compound	symmetry	theory	formation energy per atom [eV atom⁻¹]
BiMo2O7	P21/m	r2SCAN+U+rVV10	-1.81
Sr2NdOsO6	C2/m	r2SCAN meta-GGA	-2.66
Ge3Sb2Se3	Pm-3m	r2SCAN+D4	0.00
MnFeSe2	I-42d	HSE06 hybrid DFT	-0.87
Sc2Te3	R-3c	r2SCAN meta-GGA	-1.41
SrTaCu2As3	P2221	r2SCAN+rVV10	-0.55
La3ScO6	R-3	r2SCAN meta-GGA	-3.71
Bi2FeO5	P4/nmm	r2SCAN+U+rVV10	-1.25
TaWCo4B2	Amm2	r2SCAN meta-GGA	-0.30
Ti2RuSi	Pmmn	r2SCAN meta-GGA	-0.67
PdZrO3	P21	r2SCAN meta-GGA	-2.42
Ti2NiAl3	P63/mmc	r2SCAN meta-GGA	-0.54
BaInNb2N5	P63/mmc	r2SCAN meta-GGA	-0.69
MgInZrN3	P21/m	r2SCAN meta-GGA	-1.03
YBeSiBO6	P-1	r2SCAN meta-GGA	-3.08
SnSi5	P21/m	r2SCAN meta-GGA	0.05
SrAu2S2	I41/amd	r2SCAN meta-GGA	-1.05
Ca7B2	P63/m	r2SCAN meta-GGA	-0.03
Sr2Sc2O5	C2/m	r2SCAN meta-GGA	-3.42
YMg3AsP2	P21/m	r2SCAN+rVV10	-1.05
Zn5Fe2O8	R3m	r2SCAN+U	-1.67
ScTi4P5	R-3m	r2SCAN+rVV10	-1.38
K7Ba2Ta3Se15	P21	rev-vdW-DF2	-1.15
In2WO3	P1	r2SCAN meta-GGA	-1.52
Al2Ge	I4/mmm	r2SCAN meta-GGA	0.22
FeNi2Bi	Pmna	r2SCAN+rVV10	-0.06
Mn13Pd7As	Imm2	r2SCAN meta-GGA	-0.36
GeSi2N4	Cc	r2SCAN meta-GGA	-0.91
SrMn(CO3)2	P21/c	r2SCAN+U	-2.16
Cs2RbFeBr5F	Cm	r2SCAN+U	-1.75
Mg2NiP2	P63/mmc	r2SCAN+rVV10	-0.56
ZnGaCN3	Cc	HSE06+D3	-0.23